Computed values

Q: What does LDA on r2SCAN+rVV10 geometries give for a freestanding (-111)-oriented monoclinic ZrO2 (P21/c) thin film with a thickness of 6 cation layers (bare, defects per 44 Å²: 2 Lu on Zr and 1 V_O, dopant position: cation layer 1 (surface)) (remark: the same calculation in r2SCAN+rVV10 missed its lab check)?
A: The Lu dopant segregation energy referenced to the mid-film position, negative for favorable segregation is -0.785 eV per Lu.

Q: What does PBEsol on HSE06 geometries give for Cl on O's site next to F on O's site in monoclinic ZrO2 (space group P21/c) (charge +1, spin 1/2, on the O site with 3 Zr at a mean 2.09 Å and the O site with 3 Zr at a mean 2.09 Å, about C1 symmetry, nucleus: Cl with 3 Zr at 2.45 to 2.64 Å, 1 F at 2.61 Å and 3 O at 2.69 to 2.79 Å, part of the defect, 2.45 Å from the atom with the most spin) (remark: the isotropic part lacks core polarization; in a test radical the isotropic part was over 25% off the all-electron value)?
A: The ³⁵Cl isotropic hyperfine coupling constant is -1.23 MHz and the b(³⁵Cl) (with A∥ = a + 2b) is 0.95 MHz.